{"formula": "gaseous WOCl4", "xc": "PBE0-D3(BJ)", "W-O distance (centre to ligand) [Å]": 1.662, "W-Cl distance (centre to ligand) [Å]": 2.281, "intrinsic atomic orbital charge on the central W [e]": 1.54, "Bader charge on the central W [e]": 2.67}
{"formula": "transition state in the aqueous cleavage of the W-O bond of WO2(OH)-OWO2OH (a cluster model of WO3) by OH⁻", "case": "6 further explicit waters, etchant at 1 mol/L, hydrolysis; at this point: W-O breaks", "xc": "B3LYP-D4/C-PCM", "W-O distance (bond to the leaving group) [Å]": 2.837, "magnitude of the imaginary frequency [cm-1]": 37}